Computed values

* Ag2CuSn (space group Pmm2, No. 25), biaxially strained by +1% in the (010) plane: PBE (remark: doubtful) energy relative to the unstrained cell 1.085 meV/atom
* R8 Si (space group R-3), +2% biaxial strain in the (0001) plane: PBE energy relative to the unstrained cell 8.453 meV/atom, mean in-plane stress, positive in tension 3.638 GPa